Simulation summary

Within DFT-r2SCAN, Ba₂Mn₂P₂O (R-3m) is found to have a net magnetization of 0.00 μ_B/atom.

CaKrCl₂ (R-3m) was studied in r²SCAN+rVV10, where its formation energy from the elements equals -2.11 eV atom⁻¹.

ScIr4InAs (P4/mmm) was studied in DFT-r2SCAN, where its formation energy from the elements equals -0.27 eV atom⁻¹.

Within DFT-r2SCAN, ZrNi3 (Pm-3m) (no spin) is found to have a formation energy from the elements of -0.39 eV atom⁻¹.

K₂B₂O₃S (P1) was studied in r²SCAN+rVV10, where its net magnetization equals 0.00 μ_B/atom.

Within DFT-r2SCAN, Ta₂WMo₃P₂ (Fmm2) is found to have a net magnetization of 0.00 μ_B/atom.

BaSb2 (P21/m) was studied in r²SCAN+rVV10, where its formation energy from the elements equals -0.90 eV atom⁻¹.

BaXeF₈ (I-4) was studied in PBEsol, harmonic, where its softest optical mode frequency at q = 0 in GGA-PBEsol (negative if unstable) equals 56 cm-1, its ω_max(Γ) (PBEsol, no NAC) equals 504 cm-1, its minimum phonon wavenumber over wave vectors that double the unit cell (DFT-PBEsol, negative when imaginary) equals -14 cm-1, its PBEsol minimum phonon frequency ω_min (negative if imaginary, otherwise set to 0) equals -14 cm-1 and its maximum phonon frequency (PBEsol) equals 524 cm-1.

Within r²SCAN+rVV10, FeOsF₆ (P-1) is found to have a formation energy from the elements of -2.08 eV atom⁻¹.

Within r²SCAN+rVV10, Na₅Te₃ (I4/m) is found to have a volume of 33.5 Å3/atom.

Within r²SCAN+U, K2Ag4Cr3O12 (Cmcm) is found to have a formation energy from the elements of -1.42 eV atom⁻¹.

Within DFT-r2SCAN, HfZr₂Rh (I-42m) is found to have a crystal density of 9.43 g cm⁻³, an energy above the lowest-energy combination of other phases of 37 meV atom⁻¹, an atomisation energy per atom of 6.23 eV atom⁻¹ and a DOS at the Fermi level of 1.09 per eV per atom.